Calculated properties

Task: estimate the harmonic transition-state theory on rev-vdW-DF2 result for the decomposition of surface-bound MoO2Cl2 to surface-bound MoOCl2 and O on Mo(110) with 14.3 coadsorbed Al atoms per nm² (simulation cell of 1.12 nm² in the surface plane) (remark: this method missed its lab check on clean surfaces' barriers; may be too fast, as any rise to the separated fragments isn't counted).
Answer: log10 of the reaction probability per collision from the gas (300 °C) 0.0

Task: estimate the DD-r2SCAN result for Cd incorporated on the Ga sublattice (Cd(Ga)) in β-gallium oxide (C2/m, no. 12) (most stable configuration of each charge state) (remark: the supercell may bias an open shell's anisotropy; not checked against measurements).
Answer: lowest principal value of the elastic dipole (positive if it expands the crystal) (charge 0) 10.3 eV, middle principal value of the elastic dipole (positive if it expands the crystal) (charge 0) 14.0 eV and highest principal value of the elastic dipole (positive if it expands the crystal) (charge 0) 15.7 eV

Task: estimate the DD-r2SCAN result for Ca on Al's site next to Ti on Al's site in wurtzite AlN (P63mc) (in its lowest form at each charge) (remark: not checked against measurements).
Answer: lowest principal value of the elastic dipole (positive if it expands the crystal) (charge 0) 14.6 eV, middle principal value of the elastic dipole (positive if it expands the crystal) (charge 0) 23.2 eV and highest principal value of the elastic dipole (positive if it expands the crystal) (charge 0) 23.9 eV

Task: estimate the r2SCAN+rVV10//rev-vdW-DF2 result for CH3C(CH2)N(ads) → CH3CN(ads) + CH2(ads) on CoSi2(111) (Si termination, N precoverage 5.4 nm⁻²) (simulation cell of 1.12 nm² in the surface plane) (remark: the same calculation in rev-vdW-DF2 missed its lab check on clean surfaces' barriers; the surface itself rearranges; the layer rearranges into a lower form than its reference; the layer has a lower arrangement that the search missed; the barrier may be too high, as the path starts above the reactants' lowest state; may include a further rebuilding of the surface; the layer is metastable).
Answer: reverse activation barrier from the separately adsorbed products 1.29 eV

Q: What does r2SCAN give for a-In-Mg-Zn-O (In:Mg:Zn = 3:1:2) containing an H_i defect (charge state +1, H forms a hydroxyl on an O with one Mg (2.04 Å) and two In neighbours (2.09, 2.39 Å), nearest other O 1.9 Å from H) (remark: a learned potential made the glass; this method's wavenumbers just missed their lab check)?
A: The harmonic O-H stretch wavenumber is 3390 cm-1, the O-H bond length is 0.983 Å and the Bader charge of H is 0.61 e.

Q: What does HSE06 on r2SCAN geometries give for an H atom (of a hydroxyl; nearest O at 0.967 and 2.06 Å; its O has Zn at 1.92 Å (which has 4 O), Zn at 2.13 Å (4 O)) at interstitial H (charge -1; as a hydroxyl; nearest metals Zn at 2.5 Å, Zn at 2.6 Å, Zn at 2.7 Å, Zn at 2.7 Å and In at 2.9 Å) in amorphous In-Zn-O with In:Zn = 1:3 (remark: such values missed their lab check, which had only other elements; a learned potential made the glass; it may ionize in a larger cell; metals trap two of the electrons, and in HSE06 such forms are almost never as stable as charge +1; includes a lasting rearrangement of the glass)?
A: The quadrupole coupling C_Q of ²H is 0.289 MHz and the field-gradient asymmetry η is 0.04.

Q: What does RPBE//r2SCAN+rVV10 give for initially bare ZrN(100) with 9.5 N per 100 Å² replaced by O (lateral cell area of 0.84 nm²)?
A: The work function is 3.43 eV and the change in work function from the unmodified surface is 1.30 eV.

Task: estimate the r2SCAN on HSE06 geometries result for Sc incorporated on the Mg sublattice neighboring a Mg vacancy (Sc(Mg)–V(Mg)) in rock-salt magnesium oxide (charge +2, spin 3/2, about C2v symmetry, nucleus: O with 5 Mg at 2.09 to 2.20 Å, 2.97 Å from the atom with the most spin, mean of 2 alike).
Answer: quadrupole coupling eQVzz/h of ¹⁷O -7.68 MHz and net spin on the atom (in its Voronoi cell) 0.484 electrons

Task: estimate the HISS result for a Ge vacancy (V(Ge)) in tetragonal germanium dioxide (net spin moment: 2 μB for charge -2, 1 μB for charge -3) (remark: such barriers missed their lab check, and real ones can be far lower).
Answer: classical capture barrier from the configuration-coordinate curves (electron capture at charge -2) 0.12 eV, Marcus capture barrier (electron capture at charge -2) 0.14 eV and Marcus capture barrier (hole capture at charge -3) 0.11 eV

Q: What does harmonic transition-state theory on r2SCAN+rVV10//rev-vdW-DF2 give for the reaction Al(CH3CH(CH2)CH3)2(iPr-amd)* → Al(CH3CH(CH2)CH3)2* + iPr-amd* on Al/Cu-terminated η2-CuAl(001) (axes b < c < a) (iPr-amd: N,N'-diisopropylacetamidinate) (remark: the same calculation in rev-vdW-DF2 missed its lab check on barriers; no saddle, as the path falls straight to the products)?
A: The log10 of the backward rate constant in s⁻¹ (300 °C, per site at unit coverages) is 5.2 and the log10 of the reaction probability per collision from the gas (300 °C) is 0.0.

Q: What does r2SCAN on HSE06 geometries give for interstitial Ta (Ta(i)) in sapphire (alumina) (charge +2, spin 1/2, about Ci symmetry, nucleus: Ta with 6 O at 2.08 to 2.11 Å and 2 Al at 2.33 Å, part of the defect and with the most spin) (remark: this charge is never the stable one)?
A: The net spin on the atom (in its Voronoi cell) is 0.677 electrons.

Q: What does RPBE//rev-vdW-DF2 give for the RhCl3* → RhCl2* + Cl* elementary reaction on Si-terminated MnP-type RhSi ((011) facet, axes b < a < c) with an Rh precoverage of 20.2 per nm² (simulation cell of 1.58 nm² in the surface plane) (remark: the saddle is mainly another motion than the bond's breaking; the clean surface's value is doubtful)?
A: The energy of the transition state less that on the clean surface, both relative to the gas is -1.10 eV.